Simulation summary

Compound, Space group, Theory, Result
NaCaBS3, "P-6, No. 174", r²SCAN+rVV10, V/N 21 Å³/atom
Ta3TeSe5, "Cm, No. 8", r²SCAN+rVV10, density ρ 8.59 g/cm3; decomposition energy (negative if stable) 26 meV/atom; crystal binding energy relative to isolated atoms 5.39 eV per atom; total DOS at the Fermi energy 0.41 per eV per atom